First-principles data

| Compound | Case | Method | Remark | Area share of the (111) faces [%] | Area share of the (100) faces [%] | Area share of the (010) faces [%] | Area share of the (001) faces [%] | Area share of the (110) faces [%] | Area share of the (011) faces [%] |
|---|---|---|---|---|---|---|---|---|---|
| Wulff shape of polar orthorhombic (Pca21) Hf0.5Zr0.5O2 | polar axis c, with water at a chemical potential of -1.5 eV from a free molecule's energy at 0 K, built from the faces (001), (010), (011), (100), (101), (110), (111) | r2SCAN+rVV10 | not checked against measurements | 47 | 11 | 5 | 9 | 15 | 6 |